- monoclinic ZrO₂, space group P21/c, with La on 6.25% and Nb on 6.25% of cation sites, clamped to the polar phase's (001) plane at +2% biaxial strain, in its own lowest orientation, one quasi-random Zr28La2Nb2O64 cell: r2SCAN (remark: not checked against measurements) energy referenced to the polar Pca21 film -59.5 meV per formula unit
- polar orthorhombic (Pca21) Hf0.5Zr0.5O2 with Er on 6.25% of the cation sites and compensating vacancies on 1.56% of the O sites, clamped to the polar phase's (111) plane at -2% biaxial strain, in its own lowest orientation, one quasi-random Hf15Zr15Er2O63 cell: HSE06 on r2SCAN+rVV10 geometries (remark: not checked against measurements) energy referenced to the polar Pca21 film -0.7 meV per formula unit
- Ga-doped tetragonal (P42/nmc) ZrO₂ with Ga on 6.25% of cation sites and compensating vacancies on 1.56% of O sites, clamped to the polar phase's (111) plane at 0% biaxial strain, in its own lowest orientation, one quasi-random Zr30Ga2O63 cell: LDA (remark: the same calculation in r2SCAN+rVV10 missed its lab check) energy referenced to the polar Pca21 film -16.2 meV per formula unit
- polar orthorhombic (Pca21) HfO2 with Sc on 6.25% of the cation sites and compensating vacancies on 1.56% of the O sites, clamped to the polar phase's (111) plane at -1% biaxial strain, in its own lowest orientation, one quasi-random Hf30Sc2O63 cell: r2SCAN+rVV10 (remark: not checked against measurements) energy referenced to the polar Pca21 film -0.6 meV per formula unit
- Gd-doped tetragonal (P42/nmc) HfO₂ with Gd on 6.25% of cation sites and compensating vacancies on 1.56% of O sites, clamped to the polar phase's (111) plane at 0% biaxial strain, in its own lowest orientation, one quasi-random Hf30Gd2O63 cell: r2SCAN (remark: the same calculation in r2SCAN+rVV10 missed its lab check; the tetragonal cell is distorted, and is tetragonal only on average) energy referenced to the polar Pca21 film 38.4 meV per formula unit
- titanium-doped Hf₀.₅Zr₀.₅O₂, monoclinic P21/c polymorph, 12.5% cation-site doping, clamped to the polar phase's (111) plane at 0% biaxial strain, in its own lowest orientation, one quasi-random Hf14Zr14Ti4O64 cell: HSE06 on r2SCAN+rVV10 geometries (remark: not checked against measurements; the monoclinic phase is strongly distorted) energy referenced to the polar Pca21 film -13.9 meV per formula unit
- vacancy-compensated La-doped ZrO₂ in the antipolar Pbca structure, 6.25% La on cation sites, 1.56% V_O on O sites, clamped to the polar phase's (001) plane at +1% biaxial strain, in its own lowest orientation, one quasi-random Zr30La2O63 cell: r2SCAN+rVV10 (remark: not checked against measurements) energy referenced to the polar Pca21 film -9.5 meV per formula unit
- vacancy-compensated Lu-doped ZrO₂ in the antipolar Pbca structure, 6.25% Lu on cation sites, 1.56% V_O on O sites, clamped to the polar phase's (001) plane at -2% biaxial strain, in its own lowest orientation, one quasi-random Zr30Lu2O63 cell: r2SCAN+rVV10 (remark: not checked against measurements) energy referenced to the polar Pca21 film -40.7 meV per formula unit